Calculated properties

[GGA-PBEsol] orthorhombic YSi (space group Cmcm, orthorhombic), randomly distributed Si vacancies, 12% of Si sites or 6.2 defects per 100 total sites, initial magnetic moments parallel (remark: relaxed without spin): d_min(Si–Si) = 2.42 Å, smallest separation between any silicon atom and its nearest yttrium neighbour = 2.83 Å, d_min(Y–Y) = 3.43 Å